Compound	Case	Theory	Remark	Only stable charge state within the gap of amorphous InGaZn4O7 [e]
missing O atom with H added, near the boundary of amorphous HfO2 on amorphous InGaZn4O7	6.7 angstroms inside the InGaZn4O7 (amorphous) from interface 1	r2SCAN	one site in one model; shallow levels aren't counted; the passivant doesn't stay bonded at the defect; includes a wider rearrangement of the stack; its depth differs with its charge	3
Ga replacing Al near the interface of an amorphous Al2O3 layer on amorphous InGaZn4O7	2.0 Å deep in the a-Al2O3 layer measured from interface 1, bonded to 4 O	HSE06	one site in one model; shallow levels aren't counted	0.00